formula & symmetry & method & result \\
\hline
Na3PuS4 & P2/c & r²SCAN & energy of formation -1.45 eV/atom \\
AmTiSbO6 & P312 & r²SCAN & net moment 0.67 μB/atom \\
orthorhombic BrI$_2$Zr & Cmcm, no. 63 & r²SCAN+rVV10 & mean Bader charge (Zr) 1.74 e; mean Bader charge (I) -0.55 e; mean Bader charge (Br) -0.64 e \\
double perovskite BiCs$_2$F$_6$K & - & HSE & calculated band gap 6.32 eV \\
rhombohedral Al$_3$Cs$_2$F$_{12}$Na & R$\bar{3}$m, no. 166 & r²SCAN & gap slope with pressure 117 meV/GPa; calculated gap slope with log volume -6.10 eV; calculated least direct gap slope with log volume -6.37 eV; hydrostatic bulk modulus 52.2 GPa \\
tetragonal In$_4$Pd$_{15}$Pt & P4/mmm, no. 123 & r²SCAN & permittivity at 633 nm (ε1) -5.8; permittivity at 633 nm (ε2) 21 \\
tetragonal Al$_2$Cu$_2$MgPd$_2$Ti & P$\bar{4}$m2, no. 115 & r²SCAN & highest NQR line (Cu) 3.55 MHz \\
orthorhombic LaPd$_3$Y & Cmcm, no. 63 & r²SCAN & absorption of a small sphere in water (400 to 700 nm) 15 μm²/μm³; absorption of a small sphere in water (700 to 1350 nm) 7.7 μm²/μm³ \\
monoclinic Ca$_3$Cu$_2$O$_6$Sr & Cm, no. 8 & r²SCAN+U & largest spin moment within a sphere 0.55 μB; best other order less best altermagnet -84 meV per magnetic atom \\
Cs4Rb2BiAs & P-6m2 & r²SCAN with spin–orbit coupling & valence spin splitting 16 meV; valence spin splitting coefficient α 0.20 eV Å; conduction spin splitting 0.00 meV \\
monoclinic Br$_6$CrY & C2, no. 5 & r²SCAN+U+rVV10 shifted to the HSE06 gap & refractive index at 589 nm (nearly perpendicular to the ab plane) 2.04; refractive index at 589 nm (at 5° from a) 2.09; refractive index at 589 nm (along b) 2.09 \\
rhombohedral Cu$_4$MgSi$_2$ & R$\bar{3}$m, no. 166 & r²SCAN & elastic constant (C11) 238 GPa; elastic constant (C12) 87.8 GPa; elastic constant (C13) 50.4 GPa; elastic constant (C33) 127 GPa; elastic constant (C44) 15.1 GPa; elastic constant (C14) -9.3 GPa \\